First-principles data

With LAK on r2SCAN geometries, we obtain for an O atom (neighbours Zn at 2.00 Å (which has 4 O), In at 2.19 Å (6 O), In at 2.23 Å (4 O), In at 2.25 Å (6 O); 3.45 Å from the defect) at an O vacancy (charge +1; the missing O was bonded to 1 In, 1 Ga and 1 Zn; nearest metals In at 1.9 Å, Zn at 2.3 Å, Ga at 2.6 Å, In at 3.0 Å and In at 3.2 Å) in amorphous In-Ga-Zn oxide (In:Ga:Zn = 2:3:1) (remark: a learned potential made the glass; this form is never the stable one in HSE06) a net s spin on the atom (in its PAW sphere) of 0.006 electrons and a net p spin on the atom (in its PAW sphere) of 0.044 electrons.
Calculations on an O atom (neighbours Ga at 1.97 Å (which has 5 O), Ga at 2.07 Å (4 O), Zn at 2.14 Å (4 O), In at 2.14 Å (4 O); 2.35 Å from the defect) with the most spin in its sphere at an O vacancy (charge +1; the missing O was bonded to 1 In, 1 Ga and 1 Zn; nearest metals Ga at 1.7 Å, Zn at 1.9 Å, In at 2.1 Å, Zn at 3.3 Å and In at 3.4 Å) in a-In–Ga–Zn–O with cation ratio In:Ga:Zn = 2:1:2 with LAK on r2SCAN geometries (remark: a learned potential made the glass; this form is never the stable one in HSE06) yield a net s spin on the atom (in its PAW sphere) of 0.011 electrons and a net p spin on the atom (in its PAW sphere) of 0.083 electrons.
With HSE06 on r2SCAN geometries, we obtain for an O atom (neighbours Ga at 1.83 Å (which has 4 O), Zn at 1.89 Å (4 O), Zn at 1.91 Å (4 O); 2.87 Å from the defect) at an O vacancy (charge +1; the missing O was bonded to 2 Ga and 2 Zn; nearest metals Zn at 1.4 Å, Ga at 1.8 Å, Zn at 2.3 Å, Ga at 2.3 Å and Ga at 3.4 Å) in amorphous In-Ga-Zn oxide (In:Ga:Zn = 1:3:2) (remark: a learned potential made the glass; this form is never the stable one in HSE06) a net s spin on the atom (in its PAW sphere) of 0.005 electrons and a net p spin on the atom (in its PAW sphere) of 0.059 electrons.
Calculations on an O atom (neighbours Zn at 1.95 Å (which has 4 O), Zn at 1.99 Å (4 O), Zn at 2.06 Å (4 O), In at 2.22 Å (4 O); 2.88 Å from the defect) at an O vacancy holding one H (charge 0; as H on metal; the missing O was bonded to 1 In and 3 Zn; nearest metals In at 1.9 Å, Zn at 1.9 Å, In at 2.4 Å, In at 2.6 Å and Zn at 3.2 Å) in amorphous In-Zn oxide (In:Zn = 1:2) with r2SCAN (remark: a learned potential made the glass; it may ionize in a larger cell; this form is never the stable one in HSE06) yield a net s spin on the atom (in its PAW sphere) of 0.005 electrons and a net p spin on the atom (in its PAW sphere) of 0.048 electrons.